We ran SevenNet-l3i5 (machine-learned potential) on MgMnSe2 (P-4m2) (at 1.5 GPa) and found that its atomic volume is 25.7 A^3/atom.

When Pt3NiSi4 (Cmc21) (-3% biaxial strain in the (001) plane) is calculated with PBEsol, the atomic volume is 13.7 A^3/atom.

When Mo3IrO8 (R-3) (-1.6% biaxial strain in the (0001) plane) is calculated with PET-OMat-S (machine-learned potential), the atomic volume is 10.5 A^3/atom.

We ran PBEsol on Co2HfV2 (I4/mmm) and found that its atomic volume is 14.1 A^3/atom.

We ran LDA on BAl5N5P (P3m1) and found that its atomic volume is 10.6 A^3/atom.

We ran EAM (force field) on Ni3Cu5 (Cm) (+0.75% biaxial strain in the (001) plane) and found that its atomic volume is 11.7 A^3/atom.

We ran PET-OMat-S (machine-learned potential) on Co2PdNiGe4 (Pm) and found that its atomic volume is 14.2 A^3/atom.

We ran PBE on BaPtSn (P-6m2) and found that its atomic volume is 30.4 A^3/atom.